First-principles data

HSE06+D3 gives cubic Ga5Sc3O12 (space group Ia-3d) a theoretical smallest direct band-gap energy E_g,dir of 5.58 eV, a theoretical band gap in the presence of spin-orbit coupling of 5.58 eV, a calculated density of 5.38 g/cc and a decomposition energy ΔE_d (compound minus competing phases) of 54 meV atom⁻¹.

r2SCAN meta-GGA gives the (301) surface of tetragonal Pd8Mg (space group I4/mmm) a workfunction of 4.97 eV.

r2SCAN meta-GGA gives the (010) surface of orthorhombic lanthanum strontium aluminate (SrLaAlO4) (space group Cmcm) a surface energy of 0.86 J m-2.

r2SCAN meta-GGA predicts that orthorhombic Hg2TeO5 (space group Pna2_1) has a net magnetization of 0.00 μ_B/atom.

HSE06 hybrid DFT gives rhombohedral BaSnB2O6 (space group R-3) a theoretical E_g of 5.73 eV.

derived from AMSET without the carriers' screening of phonons (r2SCAN's bands fitted to HSE06's, with spin-orbit coupling), and from the phonons' Boltzmann equation (r2SCAN+U+rVV10) gives tetragonal Cu2CaO4 (space group I4_1/a) a dimensionless figure of merit at 600 K, optimised over electron concentration, with the phonon thermal conductivity scaled from 300 K of 0.054.

r2SCAN meta-GGA predicts that Cu10In7 (space group C2/m) has a formation energy from the elements of -0.05 eV/atom.

r2SCAN meta-GGA predicts that rhombohedral NbAl2LiO6 (space group R3) has an atomic volume of 9.5 A^3/atom.